crystal & space group & case & method & remark & result \\
\hline
V$_2$N & P$\bar{3}$1m & diffusion of interstitial Ru & RPBE on r2SCAN geometries & not checked against measurements & migration barrier (within the (001) plane) 2.00 eV; migration barrier (in all three dimensions) 2.59 eV; solution energy at the highest saddle (against bulk Ru) 6.59 eV \\
dissociation of InF(NH$_2$) into In(NH$_2$) and F in the gas phase & - & - & PBE0-D3(BJ)//ωB97X-D3(BJ) & not checked against measurements & bond dissociation energy at 0 K 3.11 eV \\
InGaZnO$_4$ (amorphous, quench rate = 270 K/ps) & - & O atom (bonded to 2 In and 1 Ga at 1.89 to 2.22 Å), defect-free, melt-quenched sample 6 & DFT-r2SCAN & such values missed their lab check; a learned potential made the glass; the sign means little, as η is near 1 & quadrupole coupling C_Q of ¹⁷O 4.37 MHz; field-gradient asymmetry η 0.95 \\
c-BP & - & W incorporated on the B sublattice, defects of charge -1 at 1×10²⁰ cm⁻³, 300 K, single-mode relaxation time approximation, no scattering by free electrons or holes & r2SCAN + T-matrix and Boltzmann transport & this method missed its lab check on dopants that give free carriers & phonon frequency (below which 50% of the heat is carried) 6.4 THz; phonon mean free path (below which 50% of the heat is carried) 68 nm \\